(2×2)-O/Ru(0001) (0.25 ML, hcp hollow), C atom (bonded to 3 H and N; C-N 1.42 Å; one of 2 alike) of intact adsorbed ZrCp(NMe2)3, adsorbed at a surface density of 0.99 × 10¹⁴ per cm² by r2SCAN+rVV10 => shortest C-H bond distance 1.09 Å, largest bond length d(C–H) 1.16 Å, height above the topmost non-hydrogen atom of the adsorbate-free surface 1.6 Å
Si(100)(2×1) with 0.5 ML OH and 0.5 ML H paired on each dimer, with OH confined to one side of the row, C atom (in C12H33HfN4; bonded to 3 H and C; C-C 1.51 Å) of reacted Hf(NEtMe)4 (turned into C12H33HfN4 (with H from the slab, on O)), adsorbed at a surface density of 0.42 × 10¹⁴ per cm² by r2SCAN+rVV10 (remark: other products may be lower) => shortest C-H bond distance 1.09 Å, largest bond length d(C–H) 1.10 Å, height above the topmost non-hydrogen atom of the adsorbate-free surface 2.2 Å
OH-terminated m-HfO2(-111) (terminal OH: 2.3 nm⁻², bridging OH: 2.3 nm⁻²), C atom (bonded to 2 H and 2 C; 2.0 Å above the adsorbate-free surface's top heavy atom) of intact adsorbed HexSH, adsorbed at a surface density of 0.76 × 10¹⁴ per cm² by r2SCAN+rVV10 => shortest C-H bond distance 1.09 Å, largest bond length d(C–H) 1.10 Å, shortest C–C bond 1.52 Å, d_max(C–C) 1.53 Å
α-cristobalite SiO2(101) with 4.9 single silanols per nm², C atom (in C7H19HfN2O; bonded to 3 H and O) of the adsorbed product of the step O-Hf(NEtMe)3* + MeOH → O-Hf(NEtMe)2(OMe)* + HNEtMe (earlier: Hf(NEtMe)4 binds at O-H and loses NEtMe as HNEtMe), coverage 0.61 per nm² by r2SCAN+rVV10 (remark: the product may have lower forms) => shortest C-H bond distance 1.09 Å, largest bond length d(C–H) 1.10 Å, bonded C–O distance 1.41 Å, height above the topmost non-hydrogen atom of the adsorbate-free surface 1.4 Å
clean TiN(100), C atom (bonded to 2 H and 2 C; one of 2 alike) of intact adsorbed tricarbonyl(1,3-cyclohexadiene)ruthenium, adsorbed at a surface density of 0.86 × 10¹⁴ per cm² by r2SCAN+rVV10 => shortest C-H bond distance 1.09 Å, largest bond length d(C–H) 1.10 Å, shortest C–C bond 1.51 Å, d_max(C–C) 1.53 Å, height above the topmost non-hydrogen atom of the adsorbate-free surface 4.9 Å
adsorbate-free (111) surface of CoSi2 with Si/Co/Si as its top three atomic layers, C atom (bonded to 3 H and N; one of 8 alike) of intact adsorbed Sn(NMe2)4, adsorbed at a surface density of 0.91 × 10¹⁴ per cm² by r2SCAN+rVV10 (remark: partly dissociated, with a bond stretched by over 18%; at best metastable, as a reacted form is lower) => shortest C-H bond distance 1.09 Å, largest bond length d(C–H) 1.10 Å, bonded C–N distance 1.46 Å, height above the topmost non-hydrogen atom of the adsorbate-free surface 2.5 Å
clean RuAl(110), C atom (bonded to 3 H and Pt, and to 2 Ru of the surface) of intact adsorbed Pt(MeCp)Me3, adsorbed at a surface density of 1.00 × 10¹⁴ per cm² by r2SCAN+rVV10 (remark: partly dissociated, with a bond stretched by over 18%; at best metastable, as a reacted form is lower) => shortest C-H bond distance 1.10 Å, largest bond length d(C–H) 1.19 Å, bonded C–Pt distance 2.11 Å, distance from C to the nearest surface Ru atom 2.33 Å, d_max(C–Ru) to the surface 2.54 Å, height above the topmost non-hydrogen atom of the adsorbate-free surface 2.2 Å
amorphous Al2O3 surface with OH at an areal density of 7.2 nm⁻², C atom (bonded to 3 H and N; C-N 1.46 Å) of intact adsorbed Mo(NMe2)4, adsorbed at a surface density of 0.90 × 10¹⁴ per cm² by r2SCAN+rVV10 (remark: one small patch, and a learned potential made the glass; the surface is metastable, as it has a lower form; at best metastable, as a reacted form is lower) => shortest C-H bond distance 1.09 Å, largest bond length d(C–H) 1.10 Å, height above the topmost non-hydrogen atom of the adsorbate-free surface 0.3 Å
bare a-InGaZnO4 surface, C atom (bonded to 3 H and N; C-N 1.44 Å; one of 7 alike) of intact adsorbed Sn(NMe2)4, adsorbed at a surface density of 0.86 × 10¹⁴ per cm² by r2SCAN+rVV10 (remark: one small patch, and a learned potential made the glass) => shortest C-H bond distance 1.09 Å, largest bond length d(C–H) 1.10 Å, height above the topmost non-hydrogen atom of the adsorbate-free surface 3.5 Å
clean Ir(111), C atom (bonded to 3 H and N; one of 4 alike) of intact adsorbed SiMe2(NMe2)2, adsorbed at a surface density of 0.98 × 10¹⁴ per cm² by r2SCAN+rVV10 => shortest C-H bond distance 1.09 Å, largest bond length d(C–H) 1.10 Å, bonded C–N distance 1.49 Å, height above the topmost non-hydrogen atom of the adsorbate-free surface 2.9 Å
pristine C54 TiSi2(001), C atom (in C2H6In; bonded to 3 H and In, and to Ti of the surface) of reacted InMe3 (split into C2H6In (on Si and Ti) and CH3 (on Si)), adsorbed at a surface density of 0.64 × 10¹⁴ per cm² by r2SCAN+rVV10 (remark: the thin slab distorts; the surface is metastable, as it has a lower form; other products may be lower) => shortest C-H bond distance 1.09 Å, largest bond length d(C–H) 1.11 Å, bonded C–In distance 2.28 Å, adsorbate–surface C–Ti bond length 2.46 Å, height above the topmost non-hydrogen atom of the adsorbate-free surface 2.5 Å
bare Mo(110), C atom (bonded to 2 H and C, and to 3 Mo of the surface) of intact adsorbed (2,4-dimethylpentadienyl)(ethylcyclopentadienyl)ruthenium, coverage 0.89 per nm² by r2SCAN+rVV10 (remark: partly dissociated, with a bond stretched by over 18%) => shortest C-H bond distance 1.12 Å, largest bond length d(C–H) 1.13 Å, internuclear distance of the carbon-carbon bond 1.51 Å, distance from C to the nearest surface Mo atom 2.33 Å, d_max(C–Mo) to the surface 2.61 Å, height above the topmost non-hydrogen atom of the adsorbate-free surface 1.8 Å